Simulation summary

WC predicts that Sr2MoWO8 [I-4] (remark: doubtful: it includes the strain energy of another functional's geometry) has a ΔE_mix vs. I41/a SrWO4 and I41/a SrMoO4 of 0.187 meV per atom.